Computed values

With MACE-MPA-0 (machine-learned potential), we obtain for rhombohedral Cr$_3$MnTa$_2$ (R-3m) a cell volume per atom of 13.7 Å³ per atom.
Calculations on cubic MgOZr$_3$ (Pm-3m) with DFT-PBEsol yield a polycrystalline shear modulus in the Voigt-Reuss-Hill approximation of 30.41 GPa, a VRH Young's modulus of 84.47 GPa, a C11 of 158.0 GPa, a C12 of 110.6 GPa, a C44 of 35.97 GPa and a ν$_{VRH}$ of 0.389.